ordered YTiSn<sub>0.75</sub>Ge<sub>0.25</sub> (space group I4mm) was studied in PBEsol, where its volume equals 22.6 Å³/atom.
Within PBEsol, In<sub>2</sub>GaZnAu<sub>4</sub>Ba<sub>2</sub> (space group C222) ((001) biaxial strain, ε = -1%) (remark: without LO-TO splitting) is found to have a highest zone-center phonon frequency of 159 cm-1.
Within PET-OMat-S+D3(BJ) (machine-learned potential), ordered Ga<sub>0.6</sub>Al<sub>0.4</sub>As<sub>0.8</sub>Sb<sub>0.2</sub> (space group R3m) is found to have a bulk modulus of 63 GPa.
B2 CaO was studied in HSE12s (remark: doubtful: it includes the strain energy of another functional's geometry), where its energy relative to the rocksalt structure equals 502.1 meV/atom.
HfZrPtSe6 (space group P3m1) was studied in r2SCAN+D3(BJ), where its lowest optical phonon at the zone centre (negative if imaginary) equals 19.78 cm⁻¹.
ordered CaMnSn<sub>0.75</sub>Ge<sub>0.25</sub> (space group I4mm) (using the Sr<sub>4</sub>Mn<sub>4</sub>Sn<sub>3</sub>Ge cell parameters) was studied in HSE06, where its density of states within about 0.4 eV of the Fermi level equals 0.284 states/eV per atom, its spin polarisation near the Fermi level equals -31.12 % and its largest spin moment on one atom equals 4.599 μB.
RhAl<sub>2</sub>Ru<sub>3</sub>Mo<sub>2</sub> (space group Amm2) was studied in PET-OMat-S (machine-learned potential), where its volume equals 14.5 Å³/atom.
Mg<sub>2</sub>CaPAs (space group P3m1) was studied in HSE06, where its calculated band gap equals 2.02 eV.